DFT results

Calculations on monoclinic La2AlLuO6 (space group Pm) with DFT-PBEsol yield a mean distance between the aluminum site and the 7 closest atoms of 2.260 angstrom.